Calculated properties

Task: estimate the LDA result for perovskite BaTiO3 with 4 K for Ba and 4 Ta for Ti in 8 formula units (one quasi-random cell, stress-free, space group Cc, pseudocubic axes a ≤ b ≤ c, single domain at 0 K and fixed strain) (remark: the same calculation in r2SCAN+rVV10 missed its lab check; the cell is polar, so this may be a frozen ferroelectric's response).
Answer: permittivity between fields of ±1 MV/cm (along a) 92.8, polarization induced by 1 MV/cm (along a, in the stiffer sense) 7.48 μC/cm², energy density stored at 1 MV/cm (along a, in the stiffer sense) 3.44 J/cm³, polarization induced by 1 MV/cm (along a, in the softer sense) 8.78 μC/cm² and energy density stored at 1 MV/cm (along a, in the softer sense) 4.06 J/cm³

Q: What does r2SCAN ΔSCF on r2SCAN+rVV10 geometries give for a surface Zn atom (bonded to 4 O; 1.3 Å below the adsorbate-free surface's top heavy atom; one of 2 alike) beside the adsorbed product of the step O-ZnMe* + H2O → O-Zn(OH)* + CH4 (earlier: ZnMe2 binds at O-H and loses Me as CH4) on ZnO(0001) (wurtzite, hydroxylated, 5.6 bridging OH/nm²) (adsorbate coverage of 0.92 per nm²) (remark: its lab check passed, but had no case like this; the slab has an unscreened polarization field; the product may have lower forms)?
A: The final-state (screening) part of the Zn 2p3/2 shift (relative to the substrate's own line) is 0.02 eV.

Task: estimate the DD-RSH-CAM result for a La-for-W substitution (La_W) in 2H-tungsten diselenide (remark: the carriers may be the host's own; not converged with the cell's size; unreliable, as a larger cell changes the relaxation energy greatly; this method missed its lab check on levels).
Answer: relaxation energy (electron capture at charge 0) 0.10 eV

Q: What does harmonic transition-state theory on rev-vdW-DF2 give for Mo(PF3)2(ads) → Mo(PF3)(ads) + PF3(ads) on Mo5Si3(110) with Si termination (remark: this method missed its lab check on barriers; an earlier saddle may be higher)?
A: The log10 of the forward rate constant in s⁻¹ (200 °C) is -6.3, the log10 of the forward rate constant in s⁻¹ (300 °C) is -3.0 and the log10 of the forward rate constant in s⁻¹ (400 °C) is -0.6.

Task: estimate the transition-state theory on r2SCAN+rVV10 result for the reaction Si-O + H2S → Si-SH + H-O of one molecule with one Si-O bond in organosilicate glass (SiCOH) with one methyl group to each Si (modelled as Si22C22O33H66) (at one 1.63 Å bond picked as typical, with the attacked Si bonded to 3 O and 1 C, and the leaving O to 2 Si at an angle of 133° to the bond) (remark: not checked against measurements; the glass is a bond-switching model; rough, as the saddle's unstable mode wasn't resolved; no tunnelling or back reaction).
Answer: log10 of the prefactor in s⁻¹ (including the zero-point term, 900 °C) 11.7

Task: estimate the LAK + Landauer transport result for the C-doped Σ3 (112)[1-10] symmetric tilt grain boundary of fcc Ir (interstitial solute, areal density 5.52 nm⁻²) (remark: the same calculation in r2SCAN missed its lab check on pure metals' clean boundaries; the solute changed the boundary's structure; may not be converged).
Answer: specific resistance added to the clean boundary's 0.040 fΩ m², specific resistance 0.643 fΩ m², mean electron reflection probability 55.9 % and Landauer conductance per area 0.8690 ×10¹⁵ S/m²

Task: estimate the HSE06 on r2SCAN geometries result for a Ga atom (bonded to 4 O; to 5 O without the defect; 3.35 Å from the defect) at interstitial H (charge +1; as a hydroxyl; nearest metals Ga at 2.3 Å, Ga at 2.4 Å, Ga at 2.6 Å, Ga at 3.3 Å and Ga at 3.3 Å) in amorphous gallium zinc oxide with an atomic Ga:Zn ratio of 2:1 (remark: such values missed their lab check; a learned potential made the glass; the sign means little, as η is near 1).
Answer: quadrupole coupling C_Q of ⁷¹Ga -20.5 MHz

Task: estimate the rev-vdW-DF2 result for the reaction CHC* → CH* + C* on Mo/Si-terminated tetragonal MoSi2(110) (remark: this method missed its lab check).
Answer: activation barrier from the adsorbed reactant 1.16 eV

Q: What does r2SCAN+rVV10 give for Mg/Hf co-substituted wurtzite AlN with cation-site fractions of 8.33% Mg and 8.33% Hf (biaxially strained (+1%) (0001) film, single Al40Mg4Hf4N48 SQS, coherent polarization reversal through the layered hexagonal phase)?
A: The volume per cation site (at the transition state) is 19.62 Å³, the c/a ratio (at the transition state) is 1.379 and the computed band gap (at the transition state) is 2.34 eV.

Task: estimate the r2SCAN+rVV10 result for a surface O atom (bonded to 2 La, and to Zr of the adsorbate; 0.2 Å below the adsorbate-free surface's top heavy atom) beside the adsorbed product of the step O-Zr(NMe2)3* + H2O → O-Zr(NMe2)2(OH)* + HNMe2 (earlier: Zr(NMe2)4 binds at O-H and loses NMe2 as HNMe2) on hydroxyl-covered hexagonal La2O3(0001) bearing 10.0 OH groups per square nanometer (adsorbate coverage of 0.83 per nm²) (remark: one of several forms of this termination; the surface is metastable, as it has a lower form; the product may have lower forms).
Answer: shortest bond length O-La 2.40 Å, longest bond length O-La 2.42 Å and bond length O-Zr (to the adsorbate) 1.99 Å

Q: What does HSE06 on r2SCAN geometries give for an extra Nb atom in amorphous Si3N4 (mean over cells' lowest sites) (remark: not checked against measurements; a learned potential made the glass; the guest binds to a flaw of the glass in some cells)?
A: The transition level above valence band (+4/+3) is 0.45 eV, the transition level above valence band (+3/+2) is 0.99 eV, the transition level above valence band (+2/+1) is 1.80 eV and the transition level above valence band (+1/0) is 2.36 eV.

Q: What does r2SCAN give for an O atom (of a hydroxyl; neighbours Zn at 2.07 Å (which has 5 O), Zn at 2.13 Å (4 O), In at 2.36 Å (6 O); H at 0.968 Å; 0.97 Å from the defect) at interstitial H (charge +1; as a hydroxyl; nearest metals Zn at 2.5 Å, Zn at 2.5 Å, Zn at 2.7 Å, Zn at 2.7 Å and In at 2.8 Å) in amorphous indium zinc oxide with an atomic In:Zn ratio of 1:2 (remark: such values missed their lab check; a learned potential made the glass)?
A: The quadrupole coupling C_Q of ¹⁷O is -5.89 MHz and the field-gradient asymmetry η is 0.43.